DFT results

Compound & Space group & Functional & Result \\
\hline
ZnIn$_{2}$TeSe$_{3}$ & P1 & r²SCAN & refractive index for light polarized at θ = 87° from z and φ = 135° from x 2.690; refractive index for light polarized at θ = 29° from z and φ = 40° from x 2.696; refractive index for light polarized at θ = 61° from z and φ = −134° from x 2.770 \\
ThNiIn & P-62m & PBEsol+SOC & intrinsic resistivity at 300 K 59.0 uOhm cm \\